GaAgSiSe$_4$ (I-4) | r2SCAN+rVV10 | silver electric field gradient (V$_{zz}$): 5.62 ×10²¹ V/m² | EFG asymmetry parameter η at the Ag site: 0.00 | gallium electric field gradient (V$_{zz}$): 1.96 ×10²¹ V/m² | EFG asymmetry parameter η at the Ga site: 0.00 | Ga quadrupolar coupling magnitude: 8.12 MHz | Ga NQR frequency ν$_{NQR}$ (highest line): 4.06 MHz
Pt$_6$RhSb (P4/mmm) | r2SCAN | rhodium electric field gradient (V$_{zz}$): 0.37 ×10²¹ V/m² | EFG asymmetry parameter η at the Rh site: 0.00 | antimony electric field gradient (V$_{zz}$): -1.30 ×10²¹ V/m² | EFG asymmetry parameter η at the Sb site: 0.00 | Sb quadrupolar coupling magnitude: 17.0 MHz | Sb NQR frequency ν$_{NQR}$ (highest line): 5.11 MHz
BaIrAl3 (Pm-3m) | r2SCAN | barium electric field gradient (V$_{zz}$): 0.00 ×10²¹ V/m² | iridium electric field gradient (V$_{zz}$): 0.00 ×10²¹ V/m² | aluminum electric field gradient (V$_{zz}$): -7.01 ×10²¹ V/m² | EFG asymmetry parameter η at the Al site: 0.00 | Al quadrupolar coupling magnitude: 24.9 MHz | Al NQR frequency ν$_{NQR}$ (highest line): 7.46 MHz
Sn$_3$AlIn$_2$Ni$_6$ (Pmm2) | r2SCAN | aluminum electric field gradient (V$_{zz}$): -3.34 ×10²¹ V/m² | EFG asymmetry parameter η at the Al site: 0.03 | Al quadrupolar coupling magnitude: 11.8 MHz | Al NQR frequency ν$_{NQR}$ (highest line): 3.55 MHz
Cs4RbK3Br8 (R-3m) | r2SCAN+rVV10 | rubidium electric field gradient (V$_{zz}$): 1.62 ×10²¹ V/m² | EFG asymmetry parameter η at the Rb site: 0.00 | Rb quadrupolar coupling magnitude: 5.23 MHz | Rb NQR frequency ν$_{NQR}$ (highest line): 2.62 MHz | potassium electric field gradient (V$_{zz}$): 0.49 ×10²¹ V/m² | EFG asymmetry parameter η at the K site: 0.37
Sr2CaN (Immm) | r2SCAN+rVV10 | strontium electric field gradient (V$_{zz}$): 7.17 ×10²¹ V/m² | EFG asymmetry parameter η at the Sr site: 0.11 | Sr quadrupolar coupling magnitude: 52.9 MHz | Sr NQR frequency ν$_{NQR}$ (highest line): 8.81 MHz
RbBiS$_2$O$_8$ (R-3) | r2SCAN | rubidium electric field gradient (V$_{zz}$): 3.18 ×10²¹ V/m² | EFG asymmetry parameter η at the Rb site: 0.00 | Rb quadrupolar coupling magnitude: 10.3 MHz | Rb NQR frequency ν$_{NQR}$ (highest line): 5.13 MHz | bismuth electric field gradient (V$_{zz}$): -2.97 ×10²¹ V/m² | EFG asymmetry parameter η at the Bi site: 0.00
PuFeHgO$_6$ (P-31c) | r2SCAN+U | iron electric field gradient (V$_{zz}$): 2.21 ×10²¹ V/m² | EFG asymmetry parameter η at the Fe site: 0.00 | oxygen electric field gradient (V$_{zz}$): -5.75 ×10²¹ V/m² | EFG asymmetry parameter η at the O site: 0.57 | O quadrupolar coupling magnitude: 3.56 MHz | O NQR frequency ν$_{NQR}$ (highest line): 1.01 MHz
InMnKF$_6$ (P-31c) | r2SCAN+U | potassium electric field gradient (V$_{zz}$): -0.44 ×10²¹ V/m² | EFG asymmetry parameter η at the K site: 0.00 | K quadrupolar coupling magnitude: 0.635 MHz | K NQR frequency ν$_{NQR}$ (highest line): 0.318 MHz | manganese electric field gradient (V$_{zz}$): 1.86 ×10²¹ V/m² | EFG asymmetry parameter η at the Mn site: 0.00
α-CuNaPO$_4$ | r2SCAN+U | sodium electric field gradient (V$_{zz}$): 1.00 ×10²¹ V/m² | EFG asymmetry parameter η at the Na site: 0.64 | Na quadrupolar coupling magnitude: 2.52 MHz | Na NQR frequency ν$_{NQR}$ (highest line): 1.34 MHz | copper electric field gradient (V$_{zz}$): -15.4 ×10²¹ V/m² | EFG asymmetry parameter η at the Cu site: 0.64
ZnAg$_2$GeSe$_4$ (I-4) | r2SCAN | zinc electric field gradient (V$_{zz}$): -0.33 ×10²¹ V/m² | EFG asymmetry parameter η at the Zn site: 0.00 | Zn quadrupolar coupling magnitude: 0.966 MHz | Zn NQR frequency ν$_{NQR}$ (highest line): 0.290 MHz | germanium electric field gradient (V$_{zz}$): -0.013 ×10²¹ V/m² | EFG asymmetry parameter η at the Ge site: 0.00
Ni$_2$TiP$_2$ (P-3m1) | r2SCAN | titanium electric field gradient (V$_{zz}$): -0.29 ×10²¹ V/m² | EFG asymmetry parameter η at the Ti site: 0.00 | Ti quadrupolar coupling magnitude: 1.73 MHz | Ti NQR frequency ν$_{NQR}$ (highest line): 0.371 MHz | nickel electric field gradient (V$_{zz}$): 2.79 ×10²¹ V/m² | EFG asymmetry parameter η at the Ni site: 0.00
TiPd4Zn3 (I4/mmm) | r2SCAN | titanium electric field gradient (V$_{zz}$): -0.09 ×10²¹ V/m² | EFG asymmetry parameter η at the Ti site: 0.00 | Ti quadrupolar coupling magnitude: 0.520 MHz | Ti NQR frequency ν$_{NQR}$ (highest line): 0.111 MHz | palladium electric field gradient (V$_{zz}$): -2.27 ×10²¹ V/m² | EFG asymmetry parameter η at the Pd site: 0.83
CoMnTe2 (P-4m2) | r2SCAN+rVV10 | cobalt electric field gradient (V$_{zz}$): -2.47 ×10²¹ V/m² | EFG asymmetry parameter η at the Co site: 0.71 | Co quadrupolar coupling magnitude: 25.1 MHz | Co NQR frequency ν$_{NQR}$ (highest line): 5.08 MHz | manganese electric field gradient (V$_{zz}$): 1.03 ×10²¹ V/m² | EFG asymmetry parameter η at the Mn site: 0.24
Nb$_4$CTe$_5$ (C2/m) | r2SCAN | carbon electric field gradient (V$_{zz}$): -1.44 ×10²¹ V/m² | EFG asymmetry parameter η at the C site: 0.36
Ru$_2$HoSiC (Cmcm) | r2SCAN | ruthenium electric field gradient (V$_{zz}$): -8.44 ×10²¹ V/m² | EFG asymmetry parameter η at the Ru site: 0.49 | Ru quadrupolar coupling magnitude: 93.8 MHz | Ru NQR frequency ν$_{NQR}$ (highest line): 27.0 MHz | silicon electric field gradient (V$_{zz}$): 1.91 ×10²¹ V/m² | EFG asymmetry parameter η at the Si site: 0.35
GaZn$_5$Au$_8$ (I-4) | r2SCAN | gallium electric field gradient (V$_{zz}$): 8.04 ×10²¹ V/m² | EFG asymmetry parameter η at the Ga site: 0.00 | Ga quadrupolar coupling magnitude: 33.3 MHz | Ga NQR frequency ν$_{NQR}$ (highest line): 16.6 MHz
Ir$_2$NbTaCa (I-4m2) | r2SCAN | calcium electric field gradient (V$_{zz}$): 1.25 ×10²¹ V/m² | EFG asymmetry parameter η at the Ca site: 0.00 | Ca quadrupolar coupling magnitude: 1.23 MHz | Ca NQR frequency ν$_{NQR}$ (highest line): 0.263 MHz | tantalum electric field gradient (V$_{zz}$): 26.0 ×10²¹ V/m² | EFG asymmetry parameter η at the Ta site: 0.00
Al$_3$ScC$_3$ (P6$_3$/mmc) | r2SCAN | scandium electric field gradient (V$_{zz}$): -0.157 ×10²¹ V/m² | EFG asymmetry parameter η at the Sc site: 0.00 | Sc quadrupolar coupling magnitude: 0.834 MHz | Sc NQR frequency ν$_{NQR}$ (highest line): 0.179 MHz
C$_6$H$_{16}$In$_2$N$_2$Se$_5$ (C2/c) | r2SCAN+rVV10 | nitrogen electric field gradient (V$_{zz}$): 1.31 ×10²¹ V/m² | EFG asymmetry parameter η at the N site: 0.26 | N quadrupolar coupling magnitude: 0.647 MHz | N NQR frequency ν$_{NQR}$ (highest line): 0.528 MHz | indium electric field gradient (V$_{zz}$): -4.17 ×10²¹ V/m² | EFG asymmetry parameter η at the In site: 0.46
BeBiCsTe$_3$ (P2$_1$/m) | r2SCAN+rVV10 | cesium electric field gradient (V$_{zz}$): -5.17 ×10²¹ V/m² | EFG asymmetry parameter η at the Cs site: 1 | Cs quadrupolar coupling magnitude: 0.429 MHz | Cs NQR frequency ν$_{NQR}$ (highest line): 0.082 MHz | bismuth electric field gradient (V$_{zz}$): 4.02 ×10²¹ V/m² | EFG asymmetry parameter η at the Bi site: 0.36
Zr$_2$Hf (Cmcm) | r2SCAN | hafnium electric field gradient (V$_{zz}$): 9.64 ×10²¹ V/m² | EFG asymmetry parameter η at the Hf site: 0.13 | Hf quadrupolar coupling magnitude: 786 MHz | Hf NQR frequency ν$_{NQR}$ (highest line): 168 MHz
Zr$_2$ScSe (Cmcm) | r2SCAN | scandium electric field gradient (V$_{zz}$): 4.79 ×10²¹ V/m² | EFG asymmetry parameter η at the Sc site: 0.29 | Sc quadrupolar coupling magnitude: 25.5 MHz | Sc NQR frequency ν$_{NQR}$ (highest line): 5.41 MHz | zirconium electric field gradient (V$_{zz}$): -2.75 ×10²¹ V/m² | EFG asymmetry parameter η at the Zr site: 0.61
CsSeO$_3$F (P2$_1$/c) | r2SCAN | cesium electric field gradient (V$_{zz}$): 2.21 ×10²¹ V/m² | EFG asymmetry parameter η at the Cs site: 0.51 | Cs quadrupolar coupling magnitude: 0.184 MHz | Cs NQR frequency ν$_{NQR}$ (highest line): 0.038 MHz | selenium electric field gradient (V$_{zz}$): 20.4 ×10²¹ V/m² | EFG asymmetry parameter η at the Se site: 0.01
SrCmI$_4$ (C2/c) | r2SCAN+rVV10 | strontium electric field gradient (V$_{zz}$): -2.25 ×10²¹ V/m² | EFG asymmetry parameter η at the Sr site: 0.63 | Sr quadrupolar coupling magnitude: 16.6 MHz | Sr NQR frequency ν$_{NQR}$ (highest line): 2.68 MHz
TiSmGe (I4/mmm) | r2SCAN | titanium electric field gradient (V$_{zz}$): 0.33 ×10²¹ V/m² | EFG asymmetry parameter η at the Ti site: 0.03 | Ti quadrupolar coupling magnitude: 1.95 MHz | Ti NQR frequency ν$_{NQR}$ (highest line): 0.418 MHz | germanium electric field gradient (V$_{zz}$): 0.36 ×10²¹ V/m² | EFG asymmetry parameter η at the Ge site: 0.00
UFeCl$_6$ (C2/m) | r2SCAN+U+rVV10 | iron electric field gradient (V$_{zz}$): 19.5 ×10²¹ V/m² | EFG asymmetry parameter η at the Fe site: 0.15
Al$_2$GaZnBa (I4mm) | r2SCAN | aluminum electric field gradient (V$_{zz}$): -1.99 ×10²¹ V/m² | EFG asymmetry parameter η at the Al site: 0.10 | Al quadrupolar coupling magnitude: 7.05 MHz | Al NQR frequency ν$_{NQR}$ (highest line): 2.11 MHz
Al$_3$CuIrNiZr$_3$ (P-6) | r2SCAN | aluminum electric field gradient (V$_{zz}$): -0.81 ×10²¹ V/m² | EFG asymmetry parameter η at the Al site: 0.83 | Al quadrupolar coupling magnitude: 2.88 MHz | Al NQR frequency ν$_{NQR}$ (highest line): 0.784 MHz
Bi$_2$Au$_2$Ca (P2$_1$/m) | r2SCAN+rVV10 | calcium electric field gradient (V$_{zz}$): -1.04 ×10²¹ V/m² | EFG asymmetry parameter η at the Ca site: 0.76 | Ca quadrupolar coupling magnitude: 1.02 MHz | Ca NQR frequency ν$_{NQR}$ (highest line): 0.206 MHz
TiBiGeO$_6$ (P-31c) | r2SCAN | oxygen electric field gradient (V$_{zz}$): 8.48 ×10²¹ V/m² | EFG asymmetry parameter η at the O site: 0.86 | O quadrupolar coupling magnitude: 5.25 MHz | O NQR frequency ν$_{NQR}$ (highest line): 1.42 MHz
CaNbPd6 (P4/mmm) | r2SCAN | calcium electric field gradient (V$_{zz}$): 0.59 ×10²¹ V/m² | EFG asymmetry parameter η at the Ca site: 0.00 | Ca quadrupolar coupling magnitude: 0.580 MHz | Ca NQR frequency ν$_{NQR}$ (highest line): 0.124 MHz | niobium electric field gradient (V$_{zz}$): -1.30 ×10²¹ V/m² | EFG asymmetry parameter η at the Nb site: 0.00